Simulation summary

| Compound | Space group | Method | Electron-phonon coupling λ |
|---|---|---|---|
| TiReTc2 | Fm-3m | linear response in r2SCAN | 0.80 |